Co$_{5}$Ge (cobalt germanide) (space group P$\bar{6}$2m, #189), (11$\bar{2}$0) facet; DFT-r2SCAN; E$_{surf}$ 1.83 J m⁻²
Sr-La-Ni-Sn compound SrLaNiSn (space group Pnma, #62); DFT-r2SCAN; B$_{0}$ 40 GPa
Ba$_{3}$PtSe (barium platinum selenide) (space group P3m1, #156); r²SCAN+rVV10; B$_{0}$ 22 GPa
Pd$_{5}$GaAs (palladium gallium arsenide) (space group P4/mmm, #123), (112) facet, sites: 1; RPA, on RPBE's structures; oxygen adsorption energy in the random phase approximation 0.85 eV
Ni-Ir compound NiIr$_{3}$ (space group I4/mmm, #139), (110) facet; DFT-r2SCAN; E$_{surf}$ 2.76 J m⁻²
Mg-Ni-Al compound Mg$_{3}$Ni$_{3}$Al$_{2}$ (space group P4/mmm, #123); RPA on RPBE's orbitals, for r²SCAN's lowest face; RPA surface energy 0.87 J m⁻²
zinc silicon phosphide (ZnSiP$_{2}$) (space group Pca2$_{1}$, #29), (010) facet, a different cut; DFT-r2SCAN; E$_{surf}$ 0.94 J m⁻²
Mo2Sn30Ge15Si15Bi2 (space group P1); DFT-r2SCAN; mean atomic volume 28.5 Å³/atom
Pt13Te23 (space group P31m); r²SCAN+rVV10; B$_{0}$ 67 GPa
CaNi$_{2}$O$_{4}$ (calcium nickel oxide) (space group Pbcm, #57), (100) facet; DFT-r2SCAN; E$_{surf}$ 0.98 J m⁻²
Li3YGa2O6 (space group P-31m); r²SCAN+rVV10; net magnetization 0.00 μB per atom
GeAs2 (space group Pnnm); DFT-r2SCAN; modulus of rigidity (G) 30 GPa; Young's modulus 79 GPa
TaMo$_{7}$Ge$_{16}$ (tantalum molybdenum germanide) (space group I4/mmm, #139); DFT-r2SCAN; modulus of rigidity (G) 142 GPa; Young's modulus 335 GPa
LiAsTeO$_{6}$ (space group P312, #149); r²SCAN+rVV10; mean atomic volume 10.9 Å³/atom
NaLiTlMgSbSe4 (space group R3m), (0001) surface; DFT-r2SCAN (remark: may be polar); E$_{surf}$ 0.56 J m⁻²
NbNi (space group R-3m), (01-12) surface; DFT-r2SCAN; E$_{surf}$ 2.59 J m⁻²
BiFeB$_{2}$O$_{6}$ (space group R$\bar{3}$, #148); r²SCAN+U; formation energy -2.13 eV atom⁻¹
MoPt2-type VPt2 (space group Immm), (101) surface; DFT-r2SCAN; E$_{surf}$ 2.06 J m⁻²
Mg$_{17}$OsS$_{18}$ (magnesium osmium sulfide) (space group P4/mmm, #123); DFT-HSE06; computed bandgap energy 1.13 eV
benitoite (TiBaSi$_{3}$O$_{9}$), interstitial hydrogen; the study of a defect (r²SCAN, against HSE06's band edges, with one trapped carrier's self-interaction removed); energy of formation of the defect with the Fermi energy at the gap centre, in the growth limit that favours it 0.57 eV
PbGaF$_{7}$ (lead gallium fluoride) (space group Imma, #74); DFT-HSE06; computed E$_{g}$^dir 5.21 eV
Nb2WO8 (space group P21/m), (100) surface; r²SCAN+rVV10; E$_{surf}$ 0.89 J m⁻²
CdBeO$_{2}$ (cadmium beryllium oxide) (space group I$\bar{4}$2d, #122); DFT-r2SCAN; net magnetization 0.00 μB per atom
Y$_{4}$PtS$_{2}$ (yttrium platinum sulfide) (space group Cmcm, #63), (011) facet; DFT-r2SCAN; E$_{surf}$ 0.90 J m⁻²
Hf$_{2}$Ir$_{2}$SnTe (hafnium iridium tin telluride) (space group P$\bar{4}$m2, #115); r²SCAN+rVV10; crystallographic density D$_{x}$ 13.19 g/cc; energy relative to competing phases 10 meV per atom; cohesion energy 6.66 eV atom⁻¹
Hf15RuO32 (space group P1); DFT-r2SCAN; crystallographic density D$_{x}$ 9.90 g/cc; energy relative to competing phases 29 meV per atom; cohesion energy 7.62 eV atom⁻¹
Mn$_{8}$Si$_{2}$B$_{3}$ (space group Pmmn, #59); DFT-r2SCAN; mean atomic volume 10.8 Å³/atom
Sr7BeTa32O88 (space group P1); DFT-r2SCAN; formation energy -3.19 eV atom⁻¹
MgIn4Al2SiP8 (space group P2); r²SCAN+rVV10; formation energy -0.46 eV atom⁻¹
ordered Li$_{4}$Ba$_{1.5}$Ca$_{1.5}$Si$_{2}$N$_{6}$ (space group P2, #3); DFT-r2SCAN; mean atomic volume 12.2 Å³/atom
HfZnGaAl (space group Pmmm); DFT-r2SCAN; crystallographic density D$_{x}$ 8.73 g/cc; energy relative to competing phases 2 meV per atom; cohesion energy 3.99 eV atom⁻¹; N(E$_{F}$) 0.22 per eV per atom
GaScTeO$_{6}$ (space group P4$_{2}$nm, #102); r²SCAN+rVV10; B$_{0}$ 205 GPa